With PBEsol+DMFT, we obtain for cubic MnAl (space group Pm-3m) a largest lasting moment of a d shell in the paramagnet of 1.976 μB and a largest instantaneous moment of a d shell of 2.574 μB.